Computed values

[LAK on r2SCAN geometries] amorphous InGaZnO4, Zn atom (bonded to 5 O; 3.00 Å from the defect) at interstitial H (charge -1; as H on metal; nearest metals In at 1.8 Å, In at 2.0 Å, Ga at 2.7 Å, Zn at 2.7 Å and Zn at 3.0 Å) (remark: such values missed their lab check; a learned potential made the glass; usually not the lowest form at this charge; includes a lasting rearrangement of the glass): C_Q (e²qQ/h) of ⁶⁷Zn = 30.3 MHz